Simulation summary

[r2SCAN, for the best-conducting or the mean polarisation] Ti5ON4 (space group Immm) (remark: above a zero of ε1 at 3.20 eV that is too damped to count): energy of the lowest plasmon for the best-conducting or the mean polarisation = 12.43 eV
[r2SCAN, for the best-conducting or the mean polarisation] Ti-Mo compound TiMo7 (space group P4/mmm, #123) (remark: above a zero of ε1 at 2.85 eV that is too damped to count): energy of the lowest plasmon for the best-conducting or the mean polarisation = 11.14 eV
[r2SCAN, for the best-conducting or the mean polarisation] Cu5Si2 (space group Cmcm): energy of the lowest plasmon for the best-conducting or the mean polarisation = 17.32 eV
[r2SCAN, for the best-conducting or the mean polarisation] Th-Mn-Al compound ThMn4Al8 (space group I4/mmm, #139) (remark: above a zero of ε1 at 0.38 eV that is too damped to count): energy of the lowest plasmon for the best-conducting or the mean polarisation = 16.46 eV
[r2SCAN, for the best-conducting or the mean polarisation] La-Cu-Al compound LaCu3Al2 (space group Cmmm, #65) (remark: above a zero of ε1 at 1.67 eV that is too damped to count): energy of the lowest plasmon for the best-conducting or the mean polarisation = 13.94 eV
[r2SCAN+rVV10, for the best-conducting or the mean polarisation] lead lanthanum oxide (PbLa2O2) (space group I4/mmm, #139): energy of the lowest plasmon for the best-conducting or the mean polarisation = 2.00 eV
[r2SCAN, for the best-conducting or the mean polarisation] tantalum cobalt boride (TaCoB2) (space group Pnma, #62) (remark: above a zero of ε1 at 0.14 eV that is too damped to count): energy of the lowest plasmon for the best-conducting or the mean polarisation = 23.41 eV
[r2SCAN, for the best-conducting or the mean polarisation] Sc4GeS2 (space group Cmcm, #63) (remark: above a zero of ε1 at 1.80 eV that is too damped to count): energy of the lowest plasmon for the best-conducting or the mean polarisation = 17.48 eV
[r2SCAN, for the best-conducting or the mean polarisation] Sc3AsTe2 (space group R-3m, #166) (remark: above a zero of ε1 at 1.41 eV that is too damped to count): energy of the lowest plasmon for the best-conducting or the mean polarisation = 16.95 eV
[r2SCAN+rVV10, for the best-conducting or the mean polarisation] neodymium nickel silicide (NdNi2Si2) (space group I4/mmm, #139) (remark: above a zero of ε1 at 2.13 eV that is too damped to count): energy of the lowest plasmon for the best-conducting or the mean polarisation = 16.25 eV
[r2SCAN, for the best-conducting or the mean polarisation] Zr-Cu-Sn compound ZrCuSn2 (space group P4/nmm, #129), wavelength: 633, thickness: 10 (remark: above a zero of ε1 at 1.02 eV that is too damped to count): energy of the lowest plasmon for the best-conducting or the mean polarisation = 15.19 eV
[r2SCAN, for the best-conducting or the mean polarisation] CdSbAs (space group R3m, #160): energy of the lowest plasmon for the best-conducting or the mean polarisation = 13.87 eV
[r2SCAN+rVV10, for the best-conducting or the mean polarisation] Ni8P3 (space group R-3c) (remark: above a zero of ε1 at 0.85 eV that is too damped to count): energy of the lowest plasmon for the best-conducting or the mean polarisation = 22.01 eV
[r2SCAN, for the best-conducting or the mean polarisation] Ca-Zn-Ga compound Ca2ZnGa3 (space group Cm, #8) (remark: above a zero of ε1 at 0.83 eV that is too damped to count): energy of the lowest plasmon for the best-conducting or the mean polarisation = 13.10 eV
[r2SCAN, for the best-conducting or the mean polarisation] Ta-Tc compound Ta4Tc (space group I4/m, #87) (remark: above a zero of ε1 at 2.07 eV that is too damped to count): energy of the lowest plasmon for the best-conducting or the mean polarisation = 9.81 eV
[r2SCAN, for the best-conducting or the mean polarisation] Ti-Nb-In compound Ti4NbIn3 (space group I4/mmm, #139), wavelength: 633, thickness: 10 (remark: above a zero of ε1 at 0.23 eV that is too damped to count): energy of the lowest plasmon for the best-conducting or the mean polarisation = 14.63 eV